Simulation summary

A Ga atom (bonded to 3 C, and to O of the surface) of intact adsorbed GaMe3 on clean monoclinic HfO2(001) surface (θ = 0.95 nm⁻²) was studied in HSE06 ΔSCF on r2SCAN+rVV10 geometries (remark: not checked against measurements; the surface is metastable, as it has a lower form), where its ΔEB(Ga 2p3/2) with Ga bonded to 3 C in gas-phase GaMe3 as zero equals -1.02 eV.
Within r2SCAN ΔSCF on r2SCAN+rVV10 geometries, a surface Ga atom (bonded to 2 O and 2 F, and to Cl of the adsorbate; 1.2 Å below the adsorbate-free surface's top heavy atom) beside reacted HfCl4 (split into Cl3Hf (on F and Ga) and Cl (on Ga)) on β-Ga2O3(010) fluorinated with 2.9 terminal F and 8.7 bridging F per nm² (θ = 0.73 nm⁻²) (remark: its lab check passed, but had no case like this; the surface is metastable, as it has a lower form; other products may be lower) is found to have a ΔEB(Ga 2p3/2) relative to the substrate line of 0.53 eV, a Ga 2p3/2 initial-state shift vs. the substrate line of 0.40 eV and a final-state (screening) contribution to the Ga 2p3/2 binding energy shift from the substrate line of 0.13 eV.
A surface Ga atom (bonded to 3 N, and to F of the adsorbate; 0.1 Å above the adsorbate-free surface's top heavy atom) beside reacted NF3 (split into N2 (with N from the slab, on Ga) and 3 × F (on Ga)) on pristine GaN(10-10) (θ = 1.01 nm⁻²) was studied in r2SCAN ΔSCF on r2SCAN+rVV10 geometries (remark: its lab check passed, but had no case like this; other products may be lower), where its ΔEB(Ga 2p3/2) relative to the substrate line equals -0.25 eV, its Ga 2p3/2 initial-state shift vs. the substrate line equals -0.75 eV and its final-state (screening) contribution to the Ga 2p3/2 binding energy shift from the substrate line equals 0.50 eV.
Within PBEsol ΔSCF on r2SCAN+rVV10 geometries, a surface Ga atom (bonded to 3 As, and to N of the adsorbate; 0.2 Å below the adsorbate-free surface's top heavy atom) beside intact adsorbed Ta(NMe2)5 on pristine GaAs(110) (θ = 0.74 nm⁻²) (remark: its lab check passed, but had no case like this) is found to have a ΔEB(Ga 2p3/2) relative to the substrate line of -0.18 eV.
A surface Ga atom (bonded to 3 As, and to N of the adsorbate; 0.5 Å below the adsorbate-free surface's top heavy atom) beside intact adsorbed pyridine on pristine In0.5Ga0.5As(110) (θ = 0.69 nm⁻²) was studied in HSE06 ΔSCF on r2SCAN+rVV10 geometries (remark: its lab check passed, but had no case like this; the alloy is an ordered stand-in), where its ΔEB(Ga 2p3/2) relative to the substrate line equals 0.06 eV.
A surface Ga atom (bonded to 3 O, and to N of the adsorbate; 1.4 Å below the adsorbate-free surface's top heavy atom) beside the adsorbed product of the step O-H* + O-Hf(NEtMe)3* → (O)2Hf(NEtMe)2* + HNEtMe (earlier: Hf(NEtMe)4 binds at O-H and loses NEtMe as HNEtMe) on am-InGaZnO4 with a surface OH concentration of 6.9 per nm² (θ = 0.86 nm⁻²) was studied in PBEsol ΔSCF on r2SCAN+rVV10 geometries (remark: its lab check passed, but had no case like this; one small patch, and a learned potential made the glass; the surface is metastable, as it has a lower form; the product may have lower forms), where its ΔEB(Ga 2p3/2) relative to the substrate line equals 0.91 eV.